Compound; Space group; Theory; Result
IrRu2Sc3; P4/mmm; r2SCAN; N(EF) 0.51 per eV per atom
GaY3C3; Pmma; r2SCAN; bulk modulus B 88 GPa
Al2Ag3Sr; Pnma; r2SCAN; "electric field gradient Vzz at Sr 3.30 ×10²¹ V/m²; strontium electric field gradient (EFG) asymmetry parameter 0.97; size of the Sr NMR quadrupolar coupling CQ 24.3 MHz; highest Sr NQR frequency 3.72 MHz; electric field gradient Vzz at Al -0.91 ×10²¹ V/m²; aluminum electric field gradient (EFG) asymmetry parameter 0.65"
Bi2Sn2Ba3; C2/m; r²SCAN+rVV10; "nearest-neighbour Sn–Sn distance 2.99 Å; nearest-neighbour Bi–Bi distance 3.14 Å; nearest-neighbour Ba–Sn distance 3.57 Å"
Ni3CoGe4; Pm; r2SCAN; "interband ε2 at 0.5 eV 30; interband ε2 at 0.75 eV 20; interband ε2 at 1 eV 22; interband ε2 at 1.25 eV 24; interband ε2 at 1.5 eV 26; interband ε2 at 2 eV 23"
Ta2Te3; C2/m; r²SCAN+rVV10; stiffness matrix element C46 3.5 GPa
AlHgRbF6; P312; HSE06; "calculated lowest direct bandgap 5.28 eV; calculated fundamental gap including spin–orbit effects 5.12 eV; calculated lowest direct bandgap including spin-orbit interaction 5.12 eV"
MnTl2F6; Fm-3m; r²SCAN+U; "nearest-neighbour Mn–F distance 1.81 Å; nearest-neighbour Tl–F distance 3.02 Å"